Computed values

## Zn2Ag2Au3 (space group C2/m, No. 12)
HSE06 results
electronic density of states near the Fermi level (within about 0.4 eV): 0.213 states/eV per atom

## SnCsSb (space group C2/m, No. 12), neutral vacant Cs site, 36-atom cell
BEEF-vdW results
electronic density of states near the Fermi level (within about 0.4 eV): 0.232 states/eV per atom